| Crystal | Symmetry | System | Functional | Result |
|---|---|---|---|---|
| Al3Sc (scandium trialuminide) | Pm-3m, #221 | B interstitial migration, at the highest-energy saddle point for 3D diffusion, B coordinated by 4 Al and 2 Sc | r2SCAN | shortest B-Al distance 1.96 Å; shortest B-Sc distance 2.31 Å; distance of B from the nearest ideal Al site 1.50 Å; length of B's hop 2.33 Å |
| CuAl2 (copper dialuminide) | I4/mcm, #140 | B interstitial migration, at the highest-energy saddle point for 3D diffusion, B coordinated by 2 Al and 2 Cu | r2SCAN | shortest B-Al distance 2.03 Å; shortest B-Cu distance 2.06 Å; distance of B from the nearest ideal Al site 1.43 Å; length of B's hop 2.15 Å |